Q: What does DFT (PBEsol) give for a neutral tellurium vacancy ($\mathrm{V_{Te}}$) in tetragonal MgTe (P4$_2$/mnm, No. 136) (Mg-rich environment, 32 atoms per supercell)?
A: The formation energy is 1.79 eV.

Task: estimate the DFT (PBEsol) result for tetragonal CaPd$_3$Sb$_4$Sr$_2$ (P$\bar{4}$m2, No. 115).
Answer: density of states within about 0.4 eV of the Fermi energy 0.420 states/eV per atom

Task: estimate the r2SCAN meta-GGA result for the (010) surface of monoclinic Ge$_2$NiPt (P2$_1$/m, No. 11) (7.2 Å thick film).
Answer: surface energy γ 1.43 J m⁻²

Q: What does DFT (PBEsol) give for substitutional sodium ($\mathrm{Na_{W}}$) (14-fold site) in A15 W (on 1 of 32 sublattice sites)?
A: The substitution energy E$_{sub}$ is 4.41 eV.

Q: What does r²SCAN+D3(BJ) give for a neutral selenium vacancy ($\mathrm{V_{Se}}$) (next to 3 Sb) in a sheet of InSSbSe$_2$ (35-atom cell, μ$_i$ = μ$_i$(pure element)) (remark: doubtful: it includes the strain energy of another functional's geometry)?
A: The formation energy is 1.62 eV.

Q: What does mBEEF give for tetragonal Al$_4$BaPbS$_8$ (P422, No. 89)?
A: The m$_h$* (harmonic average over directions) is 1.951 m0.

Q: What does r²SCAN+SOC give for a substitutional titanium impurity at the scandium site ($\mathrm{Ti_{Sc}}$) (8-fold site) in rhombohedral AgPt$_3$Sc$_4$ (R$\bar{3}$m, No. 166) (on 1 of 16 sublattice sites)?
A: The density of states within about 0.4 eV of the Fermi energy is 0.621 states/eV per atom.

Task: estimate the HSE06 hybrid DFT result for monoclinic C$_5$Ta$_2$WZr$_2$ (C2/m, No. 12).
Answer: density of states within about 0.2 eV of the Fermi energy 0.268 states/eV per atom